Simulation summary

formula & theory & remark & result \\
\hline
orthorhombic dicobalt phosphide & optB88-vdW//rev-vdW-DF2 & a lower electronic state may exist; only collinear orders in a small cell were searched & net magnetic moment per formula unit 0.25 μB; largest atomic moment 0.15 μB \\
WOI3 adsorbed on W(110) & rev-vdW-DF2 & this method missed its lab check; some starts fell apart, so it may be short-lived & adsorption energy (negative if bound) -6.24 eV; formation energy (against W(s), HI(g), H2O(g) and H2(g)) -6.67 eV \\